Calculated properties

Q: What does optB88-vdW//rev-vdW-DF2 give for the reaction Ta((CH3)3CN)(N(CH3)2)3* → Ta((CH3)3CN)(CH3NCH2)(N(CH3)2)2* + H* on Al-terminated Al3Ta(110) (remark: this method puts whole depositions too far uphill)?
A: The reaction energy E_rxn, non-interacting separate adsorbates is 0.06 eV.

Q: What does rev-vdW-DF2 give for the reaction Ti(N(CH3)2)N* + H* → TiN* + HN(CH3)2* on N/Ti-terminated TiN(100) (remark: this method puts whole depositions too far uphill)?
A: The reaction energy E_rxn, non-interacting separate adsorbates is 0.66 eV.

Task: estimate the RPBE//rev-vdW-DF2 result for SiO* dissociation to O* and Si* on the Mo(321) surface (remark: not checked against measurements).
Answer: reaction energy E_rxn, non-interacting separate adsorbates -0.41 eV

Q: What does r2SCAN+rVV10 give for the reaction O-GaEt2* + H2O → O-GaEt(OH)* + C2H6 (co-reactant's ligand exchange; following O-H* + GaEt3 → O-GaEt2* + C2H6; the grafted Ga is bonded to two O of the surface) on amorphous InGaZnO4 with 6.9 OH per nm² (1.16 nm² cell) (remark: not checked against measurements; one patch of a glass that a learned potential made)?
A: The reaction energy from separated reactants to separated products is -0.90 eV, the reaction energy at the most stable site found, from separated reactants to separated products is -1.18 eV, the reaction energy from separated reactants to adsorbed products, before desorption is -1.18 eV and the E_des (product) is 0.28 eV.

Q: What does rev-vdW-DF2//r2SCAN+rVV10 give for the reaction AcOH → OAc* + H* (by O-H scission; AcOH = acetic acid) on amorphous MoO₃ slab with a surface OH density of 4.1 per nm², modeling the native oxide on molybdenum (1.46 nm² surface unit cell) (remark: not checked against measurements; one patch of a glass that a learned potential made)?
A: The energy change of reaction from isolated reactants to adsorbed products is -0.46 eV.

Q: What does RPBE//rev-vdW-DF2 give for *Al(C₂H₅)₂ + *CuCl → *Al(C₂H₅)₂Cl + *Cu on Al-terminated θ-phase CuAl₂(001) (remark: this method puts whole depositions too far uphill; the surface itself rearranges)?
A: The reaction energy E_rxn, non-interacting separate adsorbates is -0.24 eV.

Q: What does ωB97M-V//r2SCAN+rVV10 give for the reaction CH3* + H* → CH4(g) (recombinative desorption) at two bonded surface atoms (Ga-CH3 and As-H) on otherwise clean GaAs(110) (1.35 nm² cell) (remark: not checked against measurements)?
A: The reaction energy with products at infinite separation is -0.09 eV, the ΔE_rxn (adsorbed products, before desorption) is -0.30 eV and the E_des (product) is 0.22 eV.

Q: What does ωB97M-V//r2SCAN+rVV10 give for the reaction Hf(NMe2)4 → HfC8H24N4(H)* (in which the surface's O-H bond parts, with what it took from the surface in brackets; Hf(NMe2)4 = tetrakis(dimethylamido)hafnium) at a full inhibitor layer of hexamethyldisilazane (bound by SiMe3(NHSiMe3) + H* → SiC3H9* + SiC3H11N; 2.5 per nm²), less one molecule per cell, on a-HfO₂ with a surface OH coverage of 6.7 per nm² (1.19 nm² surface unit cell) (remark: not checked against measurements; a product has no bond to the surface, and might desorb; one patch of a glass that a learned potential made)?
A: The energy change of reaction from isolated reactants to adsorbed products is -1.17 eV.

Task: estimate the rev-vdW-DF2 result for the elementary step CH₃C(C)NH* + * → CH₃CNH* + C* on Rh(111) (remark: not checked against measurements).
Answer: reaction energy E_rxn, non-interacting separate adsorbates -0.05 eV

Q: What does rev-vdW-DF2//r2SCAN+rVV10 give for the reaction triazole → C2H3N3* (with its ring open; triazole = 1,2,4-triazole) on bare Ru(0001) (1.01 nm² cell) (remark: not checked against measurements)?
A: The reaction energy from the separated reactants to the adsorbed products, with the surface annealed is -3.02 eV.

Task: estimate the r2SCAN+rVV10//rev-vdW-DF2 result for the reaction Me-amd* → CH3NC(CH3)NCH2* + H* on Al/Ir-terminated IrAl(110) (Me-amd: N,N'-dimethylacetamidinate) (remark: not checked against measurements).
Answer: reaction energy E_rxn, non-interacting separate adsorbates -0.45 eV

Task: estimate the RPBE//rev-vdW-DF2 result for the reaction Rh(C2H5)Cl2* → Rh(C2H4)Cl2* + H* on Al/Rh-terminated RhAl(110) (remark: this method puts whole depositions too far uphill).
Answer: reaction energy E_rxn, non-interacting separate adsorbates 0.01 eV

Q: What does r2SCAN+rVV10//rev-vdW-DF2 give for the reaction Ta(CH3)2Cl* → Ta(CH3)Cl* + CH3* on N-terminated ε-TaN(10-11) (remark: this method puts whole depositions too far uphill)?
A: The reaction energy E_rxn, non-interacting separate adsorbates is -0.35 eV.

Task: estimate the optB88-vdW//rev-vdW-DF2 result for dissociation of adsorbed CH₃O into CH₃* and O* on Si-terminated t-WSi₂(112) (tetragonal) (remark: not checked against measurements; the surface itself rearranges).
Answer: reaction energy E_rxn, non-interacting separate adsorbates -1.03 eV

Q: What does rev-vdW-DF2 give for the reaction SiCH2CHCH2* → CH2CHCH2* + Si* on Si-terminated CoSi2(111) (remark: not checked against measurements)?
A: The reaction energy E_rxn, non-interacting separate adsorbates is 0.15 eV.

Q: What does r2SCAN+rVV10//rev-vdW-DF2 give for *CH₂C(O)CHCHCHCH → *CHCHCHCHC(CH)O + *H over Ir(211) (remark: not checked against measurements)?
A: The reaction energy E_rxn, non-interacting separate adsorbates is -0.45 eV.